Calculations on a (11-20) film of BaSrCu2Si2 (with a thickness of about 8 Å) with r2SCAN meta-GGA yield a WF of 3.14 eV.

Calculations on neutral Vac_Mg in MgV2HfO6 (#146) (40-atom host supercell, chemical potentials taken from the elemental phases) with DFT (PBEsol) yield a formation energy of 2.80 eV.